Calculated properties

Cu3Rh (No. 65), ε_biax = -0.75% in the (001) plane by GGA-PBEsol (remark: without LO-TO splitting) → ω_max(Γ) 285 cm^-1